{"formula": "InScYN3", "sg": "C2/m, monoclinic", "case": "at a pressure of 16 GPa", "xc": "PET-MAD-S 1.6 (machine-learned potential)", "average volume per atom [Å³ per atom]": 12.0}
{"formula": "Ga3Fe3N4Cl4", "sg": "Imm2, orthorhombic", "xc": "PBEsol", "average volume per atom [Å³ per atom]": 14.4}
{"formula": "ZnCdS2", "sg": "R3m, rhombohedral", "xc": "PBEsol", "average volume per atom [Å³ per atom]": 21.9}
{"formula": "ZrF", "sg": "R-3m", "xc": "PBE+D3(BJ)", "average volume per atom [Å³ per atom]": 16.6}
{"formula": "HgCdSeTe", "sg": "R3m, rhombohedral", "case": "-1% uniaxial deformation along [0001]", "xc": "LDA", "average volume per atom [Å³ per atom]": 30.6}
{"formula": "TiZrSr2O6", "sg": "Fm-3m, cubic", "xc": "TPSS", "average volume per atom [Å³ per atom]": 13.2}
{"formula": "Cr4In2O9", "sg": "Pbam, orthorhombic", "xc": "PBE+U", "average volume per atom [Å³ per atom]": 12.4}
{"formula": "MnNi2Co", "sg": "P3m1", "xc": "PBEsol", "average volume per atom [Å³ per atom]": 10.3}